Calculated properties

Crystal  System  Theory  Remark  Core-level C 1s binding-energy shift (relative to C bonded to H, 2 C and Mg in gaseous MgCp2, after adding the adsorbate-free surface's work function) [eV]
Mo(110) surface with a 1/2 ML (2×1) oxygen overlayer in threefold sites  C atom (bonded to H and 2 C, and to 2 Mo of the surface) of intact adsorbed MgCp2, surface coverage 0.89 nm⁻²  PBEsol ΔSCF on r2SCAN+rVV10 geometries  not checked against measurements; partly dissociated, with a bond stretched by over 18%  -0.70